α-cristobalite SiO2(101) with 4.9 single silanols per nm², reaction O-H* + CoCp2 → O-Co(C5H5)* + CpH (first ligand exchange), 1.63 nm² cell
functional: RPBE//r²SCAN+rVV10
remark: r2SCAN+rVV10 missed its lab check on barriers; a higher saddle may lie on the way; a spin crossing wasn't calculated
Ea (relative to the adsorbed state): 1.37 eV
transition-state energy relative to the separated reactants: 1.64 eV
reverse reaction barrier relative to the adsorbed product state: 0.82 eV